monoclinic Au6In2Sn [C2/m, no. 12] by PET-MAD-S 1.6 (machine-learned potential) -> softest optical mode frequency at q = 0 (negative if unstable) -36.74 cm-1
monoclinic Co2Fe5Ni5 [C2/m, no. 12] by GGA-PBEsol -> softest optical mode frequency at q = 0 (negative if unstable) 152.7 cm-1
Ga2InAs2Sb [P3m1] by GAM -> softest optical mode frequency at q = 0 (negative if unstable) 28.20 cm-1
trigonal S2Se2TiZr [P-3m1, no. 164] by rVV10 -> softest optical mode frequency at q = 0 (negative if unstable) 28.39 cm-1
rhombohedral Cr2NiO6Ti [R3, no. 146] by r²SCAN -> softest optical mode frequency at q = 0 (negative if unstable) 207.5 cm-1
rhombohedral S2Sb2Se [R3m, no. 160] by PET-OMAD-S+D3(BJ) (machine-learned potential) -> softest optical mode frequency at q = 0 (negative if unstable) 52.99 cm-1
hexagonal N2TaW [P-6m2, no. 187], (0001) biaxial strain, ε∥ = -3.6%, ε⊥ = 0 by PET-OMat-S (machine-learned potential) -> softest optical mode frequency at q = 0 (negative if unstable) 132.7 cm-1
trigonal AlIn5P4Sb2 [P3m1, no. 156] by SevenNet-l3i5 (machine-learned potential) -> softest optical mode frequency at q = 0 (negative if unstable) 21.21 cm-1
tetragonal AuPPd5 [P4/mmm, no. 123] by GGA-PBEsol -> softest optical mode frequency at q = 0 (negative if unstable) 77.04 cm-1
rhombohedral Mg2S5Se2Zn5 [R3m, no. 160] by PET-OMat-S (machine-learned potential) -> softest optical mode frequency at q = 0 (negative if unstable) 27.49 cm-1
NbCu3Al2 [P63/mmc] by SevenNet-0 (machine-learned potential) -> softest optical mode frequency at q = 0 (negative if unstable) 25.08 cm-1
Ta4Ir [I4/m] by HSEsol -> softest optical mode frequency at q = 0 (negative if unstable) 105.0 cm-1
orthorhombic O4TaV [Pmn21, no. 31] by MACE-MPA-0 (machine-learned potential) -> softest optical mode frequency at q = 0 (negative if unstable) 56.89 cm-1
hexagonal Br3HSi [P63, no. 173], at 4 GPa by PET-OMAD-S+D3(BJ) (machine-learned potential) -> softest optical mode frequency at q = 0 (negative if unstable) 61.60 cm-1
trigonal Au2CaMgSi2 [P-3m1, no. 164] by PET-OMat-S (machine-learned potential) -> softest optical mode frequency at q = 0 (negative if unstable) 47.30 cm-1
cubic Al4CoMn4Ni7 [P-43m, no. 215] by SevenNet-0 (machine-learned potential) -> softest optical mode frequency at q = 0 (negative if unstable) 59.09 cm-1